DFT results

crystal & symmetry & method & density of states within about 0.2 eV of the Fermi energy [states/eV per atom] & average vF [10⁵ m/s] & directionally averaged bare plasma frequency [eV] & ab-plane unscreened plasma frequency [eV] & intraband plasma energy for polarisation parallel to the c axis [eV] & direction-averaged ρλ [10⁻¹⁶ Ω m²] \\
\hline
tetragonal Ti2AlCu & P4mm & DFT-PBEsol & 0.783 & 2.542 & 3.543 & 3.779 & 3.018 & 11.80 \\